DFT (r2SCAN) predicts that orthorhombic K4Ag2AsP (space group #38) (1 + 1 superlattice) has an avg. distance from P to its 2 NNs of 2.441 Å.
DFT-PBEsol gives orthorhombic In3AlPNSb2 (space group #25) (2 + 2 superlattice) an avg. distance from P to its 2 NNs of 2.454 Å.